| Formula | Symmetry | System | Theory | Remark | Result |
|---|---|---|---|---|---|
| MgCd3SSe3 | P3m1 | -4.5% biaxial strain in the (0001) plane, other dimensions held | r²SCAN | - | average electron effective mass 0.16 mₑ |
| monoclinic Mg3Y2LuN3O3 | C2/m, #12 | - | SevenNet-0 (machine-learned potential) | - | lowest Γ-point phonon frequency excluding acoustic modes (imaginary reported as negative) -136.7 1/cm |
| SnGeSe4 | P-42c | - | LDA | doubtful: it includes the strain energy of another functional's geometry | heat of formation -0.21 eV per atom |
| hexagonal vanadium germanide V5Ge3 | P63/mcm, #193 | uniaxial [1-100] strain of -1% | GGA-PBEsol | - | density of electronic states g(E) within roughly 0.4 eV on either side of the Fermi level 0.965 states/eV per atom; spin polarization near EF 1.38 %; highest spin moment of any atom 0.380 Bohr magnetons; energy difference ΔE with respect to the unstrained lattice 0.292 meV/atom; axial stress under uniaxial loading (tensile positive) -1.402 GPa |